Simulation summary

Formula	Space group	Case	Functional	Density of states within about 0.4 eV of the Fermi energy [states/eV per atom]
Rh6 Si4 Y1	P$\bar{6}$m2, no. 187	neutral Si monovacancy (VSi) (9-fold site), calculated in a cell of 33 atoms	AM05	0.494
Sn3 Y5	P6$_{3}$/mcm, no. 193	Sr-on-Y substitution (SrY) (15-fold site), 1 out of 20	DFT-PBEsol	0.714